| Compound | Space group | Theory | Formation enthalpy [eV/atom] |
|---|---|---|---|
| ScHfPt4Al2 | P-6m2 | DFT (r2SCAN) | -1.24 |